First-principles data

Crystal; Symmetry; experiment; Theory; Result
hexagonal Ga1 Ni3 Sb1; P-6m2; Ga1 Ni3 Sb1 (ε, hexagonal, P63/mmc): density 8.56 g/cm³ (calculated from lattice parameters, X-ray density); r2SCAN meta-GGA; "crystal density 8.81 g/cc; energy relative to competing phases -11 meV per atom; cohesive energy per atom 4.18 eV per atom; DOS(EF) 0.46 per eV per atom"
LiMgPdSn-type MnCoNiAl; -; -; HSE06 hybrid DFT; crystal density 6.86 g/cc
trigonal Al1 Be1 F6 Li1; P312; -; r2SCAN meta-GGA; "crystal density 3.46 g/cc; energy relative to competing phases 170 meV per atom; cohesive energy per atom 5.01 eV per atom"
tetragonal Cs2 F6 Li1 V1; I4/mmm; -; r2SCAN+rVV10; "crystal density 4.71 g/cc; energy relative to competing phases 28 meV per atom; cohesive energy per atom 4.58 eV per atom"
α-calcium pentafluoroaluminate; C2/c; -; r2SCAN meta-GGA; "crystal density 2.95 g/cc; energy relative to competing phases 5 meV per atom; cohesive energy per atom 5.46 eV per atom"
α-ferrous molybdate; -; density 4.368 g/cm³ (β (MnMoO4 type, monoclinic), X-ray density); r2SCAN+U; "crystal density 4.62 g/cc; energy relative to competing phases 23 meV per atom"
MnO(OH); P212121; MnO(OH) (manganite, P21/c): density 4.3 g/cm³ (specific gravity); r2SCAN+U; "crystal density 4.41 g/cc; energy relative to competing phases 27 meV per atom"
orthorhombic C2 Nb2 V1; Immm; -; r2SCAN meta-GGA; "crystal density 7.14 g/cc; energy relative to competing phases 78 meV per atom; cohesive energy per atom 7.12 eV per atom; DOS(EF) 0.44 per eV per atom"